DFT results

Crystal & Symmetry & Case & Functional & Remark & Result \\
\hline
Hf(NEtMe)4 adsorbed on Si(111), with one H on each top Si atom & - & non-dissociative adsorption, θ = 0.65 nm⁻² & HSE06-D3//r2SCAN+rVV10 & not checked against measurements & adsorption energy (negative if bound) -0.81 eV \\
NiSi & Pnma, #62 & Si-site Ge & RPBE on r2SCAN geometries & not checked against measurements & solution energy (against bulk Ge and bulk Si) 0.48 eV \\